Calculated properties

With ωB97M-V//ωB97X-D3(BJ), we obtain for gaseous TiF4(OMe2) (name: (dimethyl ether)tetrafluorotitanium) (remark: not checked against measurements) a vertical ionization energy of 11.47 eV, an adiabatic ionization energy (the cation is in loosely held pieces) of 10.16 eV, a vertical electron affinity of 0.37 eV, an adiabatic electron affinity of 1.37 eV and an anion vertical detachment energy of 2.33 eV.
With PBEsol on r2SCAN+rVV10 geometries, we obtain for perovskite SrTiO3 with 1 Ba for Sr in 4 formula units ((001) film clamped to the lattice of SrMoO3, space group Pmm2, pseudocubic axes a ≤ b) (remark: not checked against measurements; for one orientation of the dopants) a mean Born effective charge of Ti along a of 6.46 e, a mean Born effective charge of Ti along b of 6.46 e, a mean Born effective charge of Ti along c of 7.15 e, a mean Born effective charge of O along a of -3.03 e, a mean Born effective charge of O along b of -3.03 e and a mean Born effective charge of O along c of -3.25 e.